We ran HSE06-D3(BJ)//r2SCAN+rVV10 on the reaction O-H* + Ti(NEtMe)4 → O-Ti(NEtMe)3* + HNEtMe (first ligand exchange) on α-cristobalite SiO2(101) with 4.9 single silanols per nm² (1.63 nm² cell) (remark: r2SCAN+rVV10 missed its lab check on barriers; a higher saddle may lie on the way; the saddle covers only a later part of the step) and found that its E_act, referenced to the start of the path is 0.22 eV, its TS energy relative to isolated reactants is -1.22 eV and its overall activation energy (maximum energy increase from any state to any later state, including desorption) is 0.24 eV.

When the etch step (*Ge)(*GeF)GeF2 + F(g) → (*Ge)GeF3 + *GeF• (F• breaking the Ge-Ge chain bond; once the site has reacted with 1 F2) on Ge(110) covered by 1 ML F (one per top Ge atom) (in-plane supercell area: 1.36 nm2) is calculated with r2SCAN+rVV10 (remark: this method missed its lab check on barriers; no saddle was found; semilocal DFT tends to lower or remove radicals' barriers), the ΔE‡ relative to the initial state is 0.00 eV.